DFT results

| Formula | Symmetry | Case | Functional | Remark | Result |
|---|---|---|---|---|---|
| Pb2ZrTiO6 | R3m | Ir on Pb's site, on the 3a site with 9 O neighbours at a mean 2.77 Å, with the pure elements as reservoirs | HSE | a lower state may be missing; a hybrid suits this metal reservoir poorly; not checked against measurements | formation energy at the VBM for charge state -1 4.89 eV |
| Cl diffusion along the coincidence interface of Mo(001) with TiN(001) | - | matched at 8:9 surface cells, rotated by 45°, TiN strained by -0.7% and -0.7% | GGA-PBEsol | the same calculation in r2SCAN missed its lab check; an idealized interface | solute segregation energy from the preferred site in bulk molybdenum (negative for binding) -2.79 eV |
| porous low-k organosilicate glass (SiCOH) with two methyl groups per three Si atoms (simulated as Si₂₇C₁₈O₄₅H₅₄) | - | reaction Si-CH3 + H2S → Si-SH + CH4 of one molecule with one Si-CH3 bond, at one 1.84 Å bond picked as typical, with the attacked Si bonded to O at 1.62, O at 1.62, O at 1.64 and C at 1.84 Å, and the leaving C to H at 1.09, H at 1.09, H at 1.10 and Si at 1.84 Å at angles of 111°, 111° and 111° to the bond | r2SCAN on r2SCAN+rVV10 geometries | the same calculation in r2SCAN+rVV10 missed its lab check on reaction energies; the glass is a bond-switching model | net reaction energy (zero at infinitely separated molecule and glass, byproduct evolved as free gas, exothermic negative) -0.63 eV |
| interstitial H near the HfO₂/GaAs(110) interface | - | 1.7 Å into the amorphous HfO2 from interface 2, the lower (110) face of GaAs against HfO2, bonded to 1 O at charge +1, bonded to 1 Ga + 1 Hf at charge -1, Fermi level at the VBM of GaAs, against H2 molecules | HSE | one site in one model; the H stays a proton, with its electrons on the stack's own atoms; not checked against measurements | ΔE_f, charge state 0 0.98 eV |
| oxygen vacancy (V_O) in amorphous indium zinc oxide with In:Zn = 1:3 | - | - | HISS | a learned potential made the glass; not checked against measurements; some of its traps are shallow in r2SCAN, and may ionise in a larger cell | σ[ε(+2/0)] over samples, each charge at its lowest-energy site 0.19 eV |
| cubic zinc sulphide | - | sulfur vacancy (V_{S}), charge 0, atom: Zn with 3 S at 2.39 to 2.45 Å and 2 Zn at 2.89 Å, 1.8 Å from the defect | r2SCAN ΔSCF | such values missed their lab check, which had only other elements | ΔBE(Zn 2p) vs. defect-free bulk 0.02 eV; initial-state contribution to the Zn 2p core-level shift relative to the perfect crystal 0.16 eV; screening contribution to the Zn 2p binding-energy shift with respect to the pristine crystal -0.14 eV |
| Ru(acac)2(CO)₂* -> Ru(acac)2(CO)* + CO* on Ru(101̄5), Al precoverage 5.9 per nm² | - | 1.69 nm² cell, acac: acetylacetonate | harmonic transition-state theory on rev-vdW-DF2 | this method missed its lab check on clean surfaces' barriers; may be too fast, as any rise to the separated fragments isn't counted | decadic logarithm of the forward rate coefficient in s⁻¹ at 200 °C 1.9; decadic logarithm of the forward rate coefficient in s⁻¹ at 300 °C 3.8; decadic logarithm of the forward rate coefficient in s⁻¹ at 400 °C 5.2; log10 of the reaction probability per incident gas molecule at 300 °C 0.0 |
| wurtzite GaN with 8.33% Mg and 4.17% Ta on the cation sublattice | - | fully relaxed, one Ga₄₂Mg₄Ta₂N₄₈ SQS, lowest unconstrained polarization switching pathway found for 48 f.u. | r2SCAN+rVV10 | not checked against measurements | activation barrier for ferroelectric switching 111.0 meV per formula unit |
| Al(CH₂CHCH₂)(CH₃) adsorbed on the (101̄1) facet of Ni₂Al₃ with Al as the terminating layer | - | - | rev-vdW-DF2 | - | minimum Al(ads)-Al(surf) bond distance 2.57 Å; nearest-neighbour C_ads–Al_surf distance 2.05 Å; length of the C–C bond in the adsorbed state 1.54 Å; maximum Al-C bond length within the adsorbate 2.30 Å |
| the gas-phase ion-pair formation e⁻ + GaCl2(NMe2) → GaCl2⁻ + NMe2⁺ (rearranged) + e⁻ | - | - | r2SCAN-D4//ωB97X-D3(BJ) | not checked against measurements | minimum energy thermochemically required for the reaction at 0 K 5.95 eV |
| fluorinated monoclinic HfO2(001), with 7.6 bridging F per nm² | - | C atom (bonded to 2 H and 2 C; one of 2 alike) of intact adsorbed Ru(EtCp)2, coverage 0.95 per nm² | r2SCAN ΔSCF on r2SCAN+rVV10 geometries | its lab check passed, but had no case like this; one of several forms of this termination; the surface is metastable, as it has a lower form | C 1s BE (vs. E_vac of the adsorbate-free surface, one-point calibration to experiment) 290.32 eV |
| perovskite SrTiO3 with 6 Pb for Sr in 8 formula units | - | one quasi-random cell, stress-free, space group P4mm, pseudocubic axes a ≤ b ≤ c | GGA-PBEsol | the same calculation in r2SCAN+rVV10 missed its lab check; the cell is polar, so this may be a frozen ferroelectric's response; omits the quantum motion that keeps real SrTiO3 non-polar | a-axis soft-mode frequency 69 1/cm; soft TO mode frequency for E ∥ b 69 1/cm; soft TO mode frequency for E ∥ c 140 1/cm; soft-mode share of the a-axis lattice permittivity 0.33; relative weight of the soft mode in the phonon part of the permittivity (E ∥ b) 0.33; relative weight of the soft mode in the phonon part of the permittivity (E ∥ c) 0.57 |
| two-dimensional WS₂ monolayer | - | one impact of a neutral 15 eV Ar atom, incident along the normal, aimed at a point 0.1 Å from the highest W atom, on a line that passes 1.77 Å from S at the top and 1.80 Å from S at the top, slab at 0 K, at the moment of the greatest force on the projectile | RPBE on r2SCAN geometries | not checked against measurements; one trajectory, not a mean | potential energy relative to the slab at rest and the projectile at infinity 9.71 eV |
| Si2N2O | Cmc21 | B on Si's site next to N on O's site, charge +1, spin 1/2, about C1 symmetry | HSE | - | spin population summed over all B atoms 0.00 electrons; spin population summed over all N atoms 0.95 electrons; spin population summed over all O atoms 0.01 electrons; spin population summed over all Si atoms 0.04 electrons |
| the aqueous equilibrium [Cu(H2O)6]²⁺ + C10H8N2 ⇌ [Cu(C10H8N2)(H2O)4]²⁺ + 2 H2O | - | ligand, in any protonation state: 2,2′-bipyridine | r2SCAN-D4/SMD//B3LYP-D4 with 12 explicit outer waters | the same calculation in ωB97M-V/SMD missed its lab check; the method's mean absolute error on like measurements is 2.9 log units | log10 of the stability constant at 25 °C 14.2 |
| silicon-I | - | interstitial vanadium atom complexed with gold on a lattice site, charge +2, spin 1, about C2v symmetry, nucleus: Si with 4 Si at 2.35 to 2.42 Å and 1 V at 2.77 Å, 2.77 Å from the atom with the most spin, mean of 4 alike | r2SCAN on HSE06 geometries | - | atomic spin population (Voronoi partitioning) 0.057 electrons |